First-principles data

PdAg2S in Cmcm, (310) surface / r2SCAN / surface energy per unit area 0.72 J m⁻²
monoclinic CuGeAsTe in C2/m, #12, (001) facet / the study of adsorption in HSE06 (starting from r2SCAN+rVV10's structures) / adsorption energy E_ads of COOH calculated with the HSE06 hybrid functional -0.61 eV / adsorption energy E_ads of HCOO calculated with the HSE06 hybrid functional -0.54 eV / E_ads(COOH) − E_ads(HCOO) (HSE06) -0.07 eV
rhombohedral Y4ON3 in R-3m, #166 / r2SCAN+rVV10 / specific surface energy of the easiest face in its most favourable termination 1.39 J m⁻² / work function ϕ of the energetically favoured termination of the easiest-to-form crystal face 2.51 eV
rhombohedral WSc6N8 in R3m, #160 / r2SCAN / mean atomic volume 11.8 A^3/atom